r²SCAN+rVV10 predicts that orthorhombic La6MnSb15 (lanthanum manganese antimonide) (Imm2, No. 44) has a principal EFG component V_zz at the Mn site of -2.07 ×10²¹ V/m², a (V_xx − V_yy)/V_zz at the Mn site of 0.04, an abs(C_Q) for Mn of 16.5 MHz and a highest zero-field quadrupole resonance frequency of the Mn nuclei of 4.94 MHz.

r²SCAN + SOC gives Ba2PdCrO6 (P-3m1) a magnetocrystalline anisotropy energy per unit volume of -0.36 MJ/m³, a magneto-crystalline anisotropy energy E_MCA of -0.32 meV per magnetic atom and a spin-only magnetisation of 0.16 T.

r²SCAN+rVV10 gives orthorhombic Se2Br2 (Aea2, No. 41) a ΔE_f of -0.10 eV per atom.

r²SCAN+U gives monoclinic MnP2O7 (P21/c, No. 14) an elastic shear modulus of 60.6 GPa, a Young's modulus E of 148 GPa, a Poisson coefficient of 0.22, a mass per unit volume of 3.29 g/cc, a bulk modulus of elasticity of 82.8 GPa and a universal anisotropy index (5G_V/G_R + K_V/K_R − 6) of 1.1.